Formula & System & Theory & Remark & Result \\
\hline
aqueous cleavage of the Si-Si bond of Si(OSiH3)3-SiH3 (a cluster model of silicon under its native oxide) by HF & explicit solvation by 3 further H2O, 1 mol dm⁻³ etchant, by an associative mechanism & r2SCAN-D4/SMD//B3LYP-D4 & this method missed its lab check & maximum Gibbs energy rise from the reactants or any minimum to a later transition state at 25 °C 99.3 kJ mol⁻¹; log10 k (Eyring, per bond, k in s⁻¹, 25 °C, 1 M etchant) -4.6 \\
Ge-Ge cleavage by HF₂⁻(aq) in SiGe modeled as the GeH(GeH₃)(SiH₃)-GeH₃ cluster & 3 additional explicit water molecules, 1 M etchant, direct pathway without an adduct, not the lowest path found & r2SCAN-D4/SMD//B3LYP-D4 & this method missed its lab check; ωB97M-V's barriers for Ge and SiGe are far above those from measured etch rates & maximum Gibbs energy rise from the reactants or any minimum to a later transition state at 25 °C 154.3 kJ mol⁻¹ \\
the aqueous cleavage of the Sb-O bond of Sb(OH)2-OSb(OH)2 (a cluster model of the native oxide of a III-V compound of Sb) by H2O2 (keeping its O-O bond) & 3 further explicit waters, etchant at 1 mol/L, associative path & LC-ωPBE-D3(BJ)/SMD//B3LYP-D4 & this method missed its lab check & maximum Gibbs energy rise from the reactants or any minimum to a later transition state at 25 °C 74.2 kJ mol⁻¹; log10 k (Eyring, per bond, k in s⁻¹, 25 °C, 1 M etchant) -0.2 \\
wet-etch reaction in which aqueous HF₂⁻ breaks the Si-Si bond of silicon modeled as a Si(SiH₃)₂F-SiH₃ cluster & explicit solvation by 3 further H2O, 1 mol dm⁻³ etchant, by an associative mechanism & r2SCAN-D4/SMD//B3LYP-D4 & this method missed its lab check; B3LYP-D4 and ωB97M-V disagree, so the saddle may be misplaced & maximum Gibbs energy rise from the reactants or any minimum to a later transition state at 25 °C 74.0 kJ mol⁻¹; log10 k (Eyring, per bond, k in s⁻¹, 25 °C, 1 M etchant) -0.2 \\
rupture of the Si–N linkage of Si(NHSiH₃)₂F–NHSiH₃ (a molecular model of silicon nitride) on reaction with the F⁻ ion in water & explicit solvation by 3 further H2O, 1 mol dm⁻³ etchant, by an associative mechanism & LC-ωPBE-D3(BJ)/SMD//B3LYP-D4 & this method missed its lab check; ωB97M-V's Si-N barriers are far below those from measured etch rates & maximum Gibbs energy rise from the reactants or any minimum to a later transition state at 25 °C 88.9 kJ mol⁻¹; log10 k (Eyring, per bond, k in s⁻¹, 25 °C, 1 M etchant) -2.8 \\
the aqueous cleavage of the Zn-O bond of Zn(OH)(H2O)2-OGa(OH)2(H2O) (a cluster model of an oxide of In, Ga, Zn or Sn, such as IGZO or ITO) by HF2⁻ & 3 further explicit waters, etchant at 1 mol/L, an alternative to the lowest path found, a path on which the metal first binds the new group & ωB97M-V/C-PCM//B3LYP-D4 & this method missed its lab check; the metal has fewer neighbors than in many solids, so may react far more easily than its film; the metal may hold too few waters; ωB97M-V's barriers on metals are below measured ones; forms with a further bridge, which can be much lower, were left out & maximum Gibbs energy rise from the reactants or any minimum to a later transition state at 25 °C 13.8 kJ mol⁻¹ \\
aqueous-phase scission of the germanium–silicon bond in Ge(SiH₃)₂F-SiH₃ (a molecular model for SiGe) by the HF₂⁻ ion & explicit solvation by 3 extra waters, 1 molar etchant, direct channel, not via an adduct & r2SCAN-D4/SMD//B3LYP-D4 & this method missed its lab check; ωB97M-V's barriers for Ge and SiGe are far above those from measured etch rates & maximum Gibbs energy rise from the reactants or any minimum to a later transition state at 25 °C 139.1 kJ mol⁻¹; log10 k (Eyring, per bond, k in s⁻¹, 25 °C, 1 M etchant) -11.6 \\
the aqueous cleavage of the Ge-Ge bond of Ge(GeH3)(SiH3)(OH)-GeH3 (a cluster model of SiGe) by OH⁻ & 3 further explicit waters, etchant at 1 mol/L, associative path & LC-ωPBE-D3(BJ)/SMD//B3LYP-D4 & this method missed its lab check; ωB97M-V's barriers for Ge and SiGe are far above those from measured etch rates & maximum Gibbs energy rise from the reactants or any minimum to a later transition state at 25 °C 92.5 kJ mol⁻¹; log10 k (Eyring, per bond, k in s⁻¹, 25 °C, 1 M etchant) -3.4 \\
the aqueous cleavage of the Si-Ge bond of SiH(GeH3)F-GeH3 (a cluster model of SiGe) by HF & 3 further explicit waters, etchant at 1 mol/L, associative path & ωB97M-V/SMD//B3LYP-D4 & this method missed its lab check; ωB97M-V's barriers for Ge and SiGe are far above those from measured etch rates & maximum Gibbs energy rise from the reactants or any minimum to a later transition state at 25 °C 78.6 kJ mol⁻¹; log10 k (Eyring, per bond, k in s⁻¹, 25 °C, 1 M etchant) -1.0; log_10 of the second-order transition-state theory rate constant per bond in M⁻¹ s⁻¹ (25 °C, dilute limit) -1.0 \\
the aqueous cleavage of the B-O bond of B(OH)2-OH by H2O2 (keeping its O-O bond) & 3 further explicit waters, etchant at 1 mol/L, associative path & LC-ωPBE-D3(BJ)/SMD//B3LYP-D4 & this method missed its lab check & maximum Gibbs energy rise from the reactants or any minimum to a later transition state at 25 °C 61.2 kJ mol⁻¹; log10 k (Eyring, per bond, k in s⁻¹, 25 °C, 1 M etchant) 2.1 \\
the aqueous cleavage of the Si-C bond of SiF3-CH3 (a cluster model of a low-k organosilicate) by NH2O⁻ & 3 further explicit waters, etchant at 1 mol/L, associative path & ωB97M-V/C-PCM//B3LYP-D4 & this method missed its lab check & maximum Gibbs energy rise from the reactants or any minimum to a later transition state at 25 °C 139.5 kJ mol⁻¹; log10 k (Eyring, per bond, k in s⁻¹, 25 °C, 1 M etchant) -11.7 \\
aqueous Si-O scission with F⁻ as the etching species (Si(OSiH₃)₂(OCH₃)-OSiH₃ cluster for SiO₂) & explicit solvation by 3 further H2O, 1 mol dm⁻³ etchant, by an associative mechanism & r2SCAN-D4/SMD//B3LYP-D4 & this method missed its lab check & maximum Gibbs energy rise from the reactants or any minimum to a later transition state at 25 °C 74.1 kJ mol⁻¹; log10 k (Eyring, per bond, k in s⁻¹, 25 °C, 1 M etchant) -0.2 \\
the aqueous cleavage of the Si-O bond of Si(OH)F2-OSiH3 (a cluster model of SiO2) by HF2⁻ & 3 further explicit waters, etchant at 1 mol/L, associative path & DLPNO-CCSD(T)/CBS//B3LYP-D4 plus ωB97M-V/SMD solvation & this method missed its lab check & maximum Gibbs energy rise from the reactants or any minimum to a later transition state at 25 °C 37.9 kJ mol⁻¹; log10 k (Eyring, per bond, k in s⁻¹, 25 °C, 1 M etchant) 6.1 \\
SiHF-Si bond cleavage on model Si(100) (edge of a Si10 cage, H caps, etching species: HF, solvent: water) & explicit solvation by 3 further H2O, 1 mol dm⁻³ etchant, by an associative mechanism & ωB97M-V/SMD//B3LYP-D4 & this method missed its lab check; B3LYP-D4 and ωB97M-V disagree, so the saddle may be misplaced & maximum Gibbs energy rise from the reactants or any minimum to a later transition state at 25 °C 71.7 kJ mol⁻¹; log10 k (Eyring, per bond, k in s⁻¹, 25 °C, 1 M etchant) 0.2; log_10 of the second-order transition-state theory rate constant per bond in M⁻¹ s⁻¹ (25 °C, dilute limit) 0.2 \\
aqueous cleavage of the Si-O bond of Si(OCH3)2(CH2OC(O)(C(CH3)(=CH2)))-OCH3 by OH⁻ & explicit solvation by 3 further H2O, 1 mol dm⁻³ etchant, by an associative mechanism & ωB97M-V/C-PCM//B3LYP-D4 & this method missed its lab check & maximum Gibbs energy rise from the reactants or any minimum to a later transition state at 25 °C 56.0 kJ mol⁻¹; log10 k (Eyring, per bond, k in s⁻¹, 25 °C, 1 M etchant) 3.0 \\
the aqueous cleavage of the Hf-N bond of Hf(OH)3-NH2 (a cluster model of the oxidised surface of a nitride of Hf) by HCl & 3 further explicit waters, etchant at 1 mol/L, its parts already together, a path on which the metal first binds the new group & LC-ωPBE-D3(BJ)/SMD//B3LYP-D4 & this method missed its lab check; the metal has fewer neighbors than in many solids, so may react far more easily than its film; the metal may hold too few waters; ωB97M-V's barriers on metals are below measured ones & maximum Gibbs energy rise from the reactants or any minimum to a later transition state at 25 °C 63.6 kJ mol⁻¹; log10 of the per-bond transition state theory rate in s⁻¹ at 25 °C with 1 M preformed etchant complex 1.7 \\
NH₃-facilitated water attack on cluster-modeled SiGe (Si(GeH₃)(OH)₂-GeH₃) with Si-Ge bond rupture in an aqueous medium & explicit solvation by 3 further H2O, 1 mol dm⁻³ etchant, by an associative mechanism & PBE0-D3(BJ)/SMD//B3LYP-D4 & this method missed its lab check; ωB97M-V's barriers for Ge and SiGe are far above those from measured etch rates & maximum Gibbs energy rise from the reactants or any minimum to a later transition state at 25 °C 57.2 kJ mol⁻¹; log10 k (Eyring, per bond, k in s⁻¹, 25 °C, 1 M etchant) 2.8 \\
aqueous cleavage of the Si-H bond of Si(AsH2)(SiH3)(OH)-H (a cluster model of silicon with arsenic) by F⁻ & 3 additional explicit water molecules, 1 M etchant, associative pathway, not the lowest path found & ωB97M-V/SMD//B3LYP-D4 & this method missed its lab check & maximum Gibbs energy rise from the reactants or any minimum to a later transition state at 25 °C 91.7 kJ mol⁻¹ \\
the aqueous cleavage of the Ge-Ge bond of GeH2(GeH3)-GeH3 (a cluster model of germanium) by water (helped by H3PO4) & 3 further explicit waters, etchant at 1 mol/L, direct path with no adduct & PBE0-D3(BJ)/SMD//B3LYP-D4 & this method missed its lab check; ωB97M-V's barriers for Ge and SiGe are far above those from measured etch rates & maximum Gibbs energy rise from the reactants or any minimum to a later transition state at 25 °C 179.2 kJ mol⁻¹; log10 k (Eyring, per bond, k in s⁻¹, 25 °C, 1 M etchant) -18.6 \\
Si–O bond cleavage in Si(OSiH₃)F₂-OSiH₃ (SiO₂ cluster model) by HF with acetic acid in aqueous solution & associative route in 1 M pre-associated etchant with 3 extra explicit solvent waters & ωB97M-V/SMD//B3LYP-D4 & this method missed its lab check & maximum Gibbs energy rise from the reactants or any minimum to a later transition state at 25 °C 36.1 kJ mol⁻¹; log10 of the per-bond transition state theory rate in s⁻¹ at 25 °C with 1 M preformed etchant complex 6.5 \\
Si–O bond cleavage in Si(OH)F₂-OH by HF with H₃O⁺ in aqueous solution & 3 additional explicit water molecules, 1 M preassociated etchant, alternative associative pathway, not the lowest path found & PBE0-D3(BJ)/SMD//B3LYP-D4 & this method missed its lab check & maximum Gibbs energy rise from the reactants or any minimum to a later transition state at 25 °C 52.6 kJ mol⁻¹ \\
aqueous Ge-Si scission with F⁻ as the etching species (GeH₂(OH)-SiH₃ cluster for SiGe) & explicit solvation by 3 further H2O, 1 mol dm⁻³ etchant, by an associative mechanism & ωB97M-V/SMD//B3LYP-D4 & this method missed its lab check; ωB97M-V's barriers for Ge and SiGe are far above those from measured etch rates & maximum Gibbs energy rise from the reactants or any minimum to a later transition state at 25 °C 136.4 kJ mol⁻¹; log10 k (Eyring, per bond, k in s⁻¹, 25 °C, 1 M etchant) -11.1; log_10 of the second-order transition-state theory rate constant per bond in M⁻¹ s⁻¹ (25 °C, dilute limit) -11.1 \\
cleavage of the Ge–H bond in the SiGe cluster model Ge(SiH₃)₃–H by HF in aqueous solution & explicit solvation by 3 extra waters, 1 molar etchant, direct channel, not via an adduct & PBE0-D3(BJ)/SMD//B3LYP-D4 & this method missed its lab check; ωB97M-V's barriers for Ge and SiGe are far above those from measured etch rates & maximum Gibbs energy rise from the reactants or any minimum to a later transition state at 25 °C 146.0 kJ mol⁻¹; log10 k (Eyring, per bond, k in s⁻¹, 25 °C, 1 M etchant) -12.8 \\
aqueous Si-O scission with F⁻ as the etching species (SiF₃-OSi(OH)₂F cluster for SiO₂) & explicit solvation by 3 further H2O, 1 mol dm⁻³ etchant, by an associative mechanism & LC-ωPBE-D3(BJ)/SMD//B3LYP-D4 & this method missed its lab check & maximum Gibbs energy rise from the reactants or any minimum to a later transition state at 25 °C 43.5 kJ mol⁻¹; log10 k (Eyring, per bond, k in s⁻¹, 25 °C, 1 M etchant) 5.2 \\